RuF₅(ads) → RuF₄(ads) + F(ads) on Ru(0001) at an Al precoverage of 13.8 nm⁻², surface cell area 1.02 nm² | r²SCAN+rVV10//rev-vdW-DF2 (remark: the same calculation in rev-vdW-DF2 missed its lab check on clean surfaces' barriers; an adsorbed state may be short-lived; it may split as it lands; further bonds break past the saddle) | activation barrier relative to the adsorbed reactant 0.10 eV
RhCl(PF₃)₂(ads) → Rh(PF₃)₂(ads) + Cl(ads) on Rh(111) at an O precoverage of 5.1 nm⁻², surface cell area 1.57 nm² | RPBE//rev-vdW-DF2 (remark: the barrier may be too high, as the path starts above the reactants' lowest state) | activation barrier relative to the adsorbed reactant 0.35 eV | energy of the activated complex relative to the reactant in the gas phase -0.45 eV | transition-state destabilization relative to the clean surface, both energies referenced to the gas (positive = less stable) 1.16 eV
reaction Ir(MeCp)(cod)* → Ir(cyclo[CCH2CH2CHCHCH2CH2CH])(MeCp)* + H* on Ir(211) precovered with 7.7 NH per nm², 1.82 nm² cell, cod: 1,5-cyclooctadiene | r²SCAN+rVV10//rev-vdW-DF2 (remark: the same calculation in rev-vdW-DF2 missed its lab check on clean surfaces' barriers; DFT didn't follow the whole path) | activation barrier relative to the adsorbed reactant 0.37 eV